formula & symmetry & case & functional & remark & result \\
\hline
CaZnAsF & P4/nmm & - & r²SCAN & - & average frequency weighted by the Ca partial VDOS 177 1/cm; average frequency weighted by the Zn partial VDOS 137 1/cm; average frequency weighted by the As partial VDOS 155 1/cm; average frequency weighted by the F partial VDOS 258 1/cm \\
intermetallic YbZnPb & P6$_3$mc & - & r²SCAN & - & formation enthalpy -0.48 eV per atom \\
barium yttrium sulfide Ba$_2$YS$_3$ & C2/m & for T = 600 K & r²SCAN+rVV10 & - & wavenumber below which vibrational modes carry 50% of the heat current 49 1/cm; wavenumber below which vibrational modes carry 90% of the heat current 83 1/cm \\
Cu$_2$SiSe$_3$ & Cc & - & r²SCAN & - & mean on-site force constant Φ$_{ii}$ of Cu 66 N/m; mean on-site force constant Φ$_{ii}$ of Si 205 N/m; mean on-site force constant Φ$_{ii}$ of Se 150 N/m \\
aluminum tantalum oxide AlTaO$_4$ & I4$_1$md & - & r²SCAN & signs depend on the cell's orientation & piezoelectric constant e$_{15}$ -0.62 C/m²; piezoelectric constant e$_{31}$ -0.06 C/m²; piezoelectric constant e$_{33}$ -1.05 C/m² \\
magnesium sulfide MgS & R3m & - & r²SCAN & signs depend on the cell's orientation & piezoelectric matrix element d$_{15}$ (strain-charge form) -9.3 pC/N; piezoelectric matrix element d$_{22}$ (strain-charge form) 0.8 pC/N; piezoelectric matrix element d$_{31}$ (strain-charge form) -4.8 pC/N; piezoelectric matrix element d$_{33}$ (strain-charge form) 10.5 pC/N \\
magnesium nickel oxide Mg$_4$NiO$_5$ & C2/m & - & r²SCAN+U & without LO-TO splitting & highest Γ-point phonon frequency 602 1/cm \\
ZnIn$_2$TeS$_3$ & P1 & - & r²SCAN + SOC & - & intrinsic conductivity normalised by the relaxation time τ at 900 K 0.00040 ×10¹⁸ per Ω m s \\